Simulation summary

Task: estimate the HISS+SOC result for a sheet of PbAt2 (bilayer, 180° twist, At on top of Pb).
Answer: E_vac − E_VBM 5.61 eV

Q: What does LDA give for a sheet of LuOBr (bilayer, parallel stacking, Br over O)?
A: The E_vac − E_VBM is 7.29 eV.

Task: estimate the MS-B86bl result for a sheet of BSe (bilayer, parallel stacking, Se over B).
Answer: E_vac − E_VBM 5.49 eV